Calculated properties

The point defect Gd(Ga) in CuAu-ordered GaAlAs2 [P-4m2] (an ordered alloy) was studied in hybrid DFT (HSE06), where its nearest-neighbor Gd-As distance (charge state 0) equals 2.75 Å and its off-center displacement of Gd (charge state 0) equals 0.06 Å.